formula; space group; theory; result
TlGdW2O8; C2/c; r2SCAN; "electron mass (at 19° from c) 1.1 m_e; electron mass (at 19° from the normal to the bc plane) 2.8 m_e; electron mass (along b) 7.1 m_e"
Rb2MgAt4; I4/mmm; r²SCAN+rVV10; "electron mass (in the ab plane) 0.26 m_e; electron mass (along c) 0.49 m_e"
Sr3LaZnRuO8; Amm2; r2SCAN; "electron mass (along c) 5.7 m_e; electron mass (along b) 6.6 m_e; electron mass (along a) 8.5 m_e"
NaCoBr3; Ama2; r²SCAN+U+rVV10; "electron mass (along c) 6.5 m_e; electron mass (along a) 48 m_e"